First-principles data

Q: What does HSE06 give for an O atom occupying a N lattice site paired with a vacant Ga site (O_N–Va_Ga) in wurtzite gallium nitride (P63mc, hexagonal) (charge 0, spin 1, about Cs symmetry, nucleus: Ga with 4 N at 1.92 to 1.95 Å, 1.92 Å from the atom with the most spin, mean of 2 alike, the higher in isotropic coupling's size of 2 such) (remark: the ground state is unsure; the isotropic part lacks core polarization)?
A: The ⁶⁹Ga isotropic hyperfine coupling is -51.2 MHz and the axial hyperfine coupling constant b of ⁶⁹Ga (with A∥ = a + 2b) is 0.41 MHz.

Task: estimate the PBEsol on HSE06 geometries result for a P atom occupying an O lattice site (P_O) in β-gallium oxide (charge 0, spin 1/2, on the O site with 3 Ga at a mean 1.91 Å, about Cs symmetry, nucleus: Ga with 3 O at 1.83 to 1.84 Å and 1 P at 2.20 Å, 2.2 Å from the atom with the most spin) (remark: this charge is never the stable one; the isotropic part lacks core polarization).
Answer: ⁶⁹Ga isotropic hyperfine coupling -50.0 MHz and axial hyperfine coupling constant b of ⁶⁹Ga (with A∥ = a + 2b) 3.72 MHz